| Formula | Symmetry | System | Method | Remark | Result | experiment |
|---|---|---|---|---|---|---|
| gold(I) iodide (AuI) | P4_2/ncm | - | DFT-HSE06 | - | calculated minimum direct band gap 2.61 eV | - |
| Zr2BaTeSe3 | I4/mmm | - | r2SCAN+rVV10 | - | ρ_calc 5.74 g/cm3; E_compound − E_competing phases 57 meV atom⁻¹; E_coh per atom 5.23 eV per atom; electronic DOS g(EF) 0.22 per eV per atom | - |
| PbTl2Pd9 | I4mm | interstitial hydrogen | DFT-r2SCAN | - | H binding energy (one added atom) 0.35 eV; lattice volume expansion due to a single hydrogen interstitial 2.3 Å³; total magnetic moment of the cell with one extra H atom relative to the pristine cell 0.00 Bohr magnetons | - |
| cubic perovskite PaRbO3 | - | - | DFT-r2SCAN | - | magnetic moment 0.0 Bohr magnetons per atom | - |
| UO2Br2 | Pnma | - | DFT-HSE06 | - | calculated minimum direct band gap 2.64 eV | - |
| cation-first AlGaAs2-on-Ga4As3Sb heterojunction at a strain of +0% | - | - | DFT-PBEsol | - | magnitude of the lattice strain in the barrier layer 1.86 % | - |
| MgPbCl6 | P312 | - | r2SCAN+rVV10 | - | V/N 26 Å3/atom | - |
| Tl2KO2F3 | Cmcm | - | DFT-PBE | - | ρ_calc 6.15 g/cm3; E_compound − E_competing phases 84 meV atom⁻¹; E_coh per atom 3.34 eV per atom | - |
| NaAs4O6Br | R3m | - | vdW-DF3-opt2 | - | heat of formation -1.3 eV per atom | - |
| HfO2: polar orthorhombic HfO2 with 2 Si added, and 2 Hf and 1 O removed, in charge state +2, structure 4fed08 | - | - | PBEsol | - | total energy change from the initial state -0.18 eV | - |
| Cu6La2Sr | P6/mmm | (0001)-oriented surface | DFT-r2SCAN | - | E_surf 0.9 J m-2 | - |
| RhBO3 | R-3c | - | DFT-HSE06 | - | calculated energy gap 3.2 eV | - |
| BiPd2Dy5 | I4/mcm | compare: mixture | DFT (LDA) | 4f levels left out | LDA equilibrium volume 24.10 Å3/atom; E_form calculated within the LDA -0.728 eV per atom | - |
| zinc diarsenide (ZnAs2) | C222_1 | - | r2SCAN+rVV10 | - | heat of formation -0.1 eV per atom | ZnAs2 (P21/c): formation enthalpy = -41.8 kJ/mol (single crystal, 298.15 K) |
| Li5SiN3 | C2/m | - | DFT-r2SCAN | - | V/N 9 Å3/atom | - |
| Hf2AsTe2 | R3m | - | r2SCAN+rVV10 | - | sliding energy barrier 1.40 meV Å⁻²; interlayer sliding barrier (at the harder gap if there are two) 1.40 meV Å⁻² | - |
| CsLi2Sb | P63/mmc | - | DFT-r2SCAN | - | ρ_calc 3.43 g/cm3; E_coh per atom 2.30 eV per atom | - |
| YBaLiTe3 | Cmcm | - | r2SCAN+rVV10 | - | heat of formation -1.7 eV per atom | - |
| CaBaSb | I4/mmm | (001)-oriented surface | r2SCAN+rVV10 | - | vacuum work function 1.7 eV | - |
| crystal of ZnTe with lithium doping of 10^18.3 per cm³, thermally annealed at 450 °C following 1000 °C growth at anion share 0.55 under hydrogen at 10^0 bar | - | - | r2SCAN | - | log₁₀ solid solubility (cm⁻³) 20.60; dopant chemical potential relative to saturation -0.773 eV | - |
| rubidium zirconate (Rb2ZrO3) | Cmcm | interstitial oxygen | DFT-r2SCAN | - | O binding energy (one added atom) 0.11 eV; lattice volume expansion due to a single oxygen interstitial 8.5 Å³; total magnetic moment of the cell with one extra O atom relative to the pristine cell 0.00 Bohr magnetons | - |
| boron oxyfluoride (BOF) | Pca2_1 | - | DFT-r2SCAN | - | ρ_calc 2.65 g/cm3; E_compound − E_competing phases -16 meV atom⁻¹; E_coh per atom 6.06 eV per atom | - |
| Lu3ThP4 | Pm-3m | - | DFT-r2SCAN | - | magnetic moment 0.0 Bohr magnetons per atom | - |
| Bi2AcO4I | P4/mmm | - | DD-r2SCANH with spin-orbit coupling | - | calculated energy gap 2.0 eV | - |